According to r2SCAN ΔSCF, Si on Hf's site next to interstitial O in HfZrO4 in Pc (polar orthorhombic phase, Hf and Zr in alternate (001) planes, charge -2, on the O site with 2 Hf at 2.04 to 2.13 Å and 1 Zr at 2.17 Å and the O site with 2 Zr at 2.03 to 2.16 Å and 1 Hf at 2.13 Å, atom: Hf with 8 O at 2.05 to 2.34 Å, 2.2 Å from the defect) (remark: such values missed their lab check, which had only other elements; the frozen core may make Hf's shifts 10 to 20% too large) has a ΔBE(Hf 4f) vs. defect-free bulk of -0.45 eV, an initial-state Hf 4f binding-energy shift with respect to the pristine crystal of -0.40 eV and a core-hole screening component of the hafnium 4f XPS chemical shift vs. the defect-free crystal of -0.05 eV.
At the HSE06 on r2SCAN geometries level, an In atom (bonded to 6 O; 3.91 Å from the defect) at an O vacancy (charge 0; the missing O was bonded to 2 In and 1 Zn; nearest metals In at 1.7 Å, In at 1.9 Å, Zn at 2.1 Å, In at 3.4 Å and In at 3.5 Å) in a-InGaZnO (In:Ga:Zn = 10:1:1) (remark: such values missed their lab check, which had only other elements; a learned potential made the glass; it may ionize in a larger cell) shows a ¹¹⁵In C_Q of 257 MHz.
According to PBE0-D3(BJ), the gas-phase reaction SiH(NMe2)3 → Si(NMe2)3 + H has a bond dissociation enthalpy, ΔH_298 of 374.2 kJ/mol and a reaction entropy at 298 K and 1 bar of 132 J/(mol K).
According to GGA-PBEsol, a single Au adatom on bare α-quartz SiO2(0001), closed by siloxane bridges (remark: the same calculation in r2SCAN+rVV10 missed its lab check on barriers) has a hopping diffusion barrier E_hop along the lowest-barrier direction of 0.009 eV and a hopping diffusion barrier E_hop along the next-easiest direction after the easiest of 0.015 eV.